reaction Ir(EtCp)(chd)(g) + 69/4 O2(g) → Ir(s) + 13 CO2(g) + 17/2 H2O(g), chd: 1,3-cyclohexadiene / ωB97M(2) with measured sublimation enthalpies (remark: the same calculation in ωB97M-V missed its lab check) / reaction enthalpy at 298 K -74.19 eV